1. germanium-I, N substitutional paired with an O interstitial defect, at the measured lattice, charge +1, Cs symmetry, atom: the defect's O, with 2 Ge as neighbours: r2SCAN meta-GGA bond angle Ge-O-Ge 138 degrees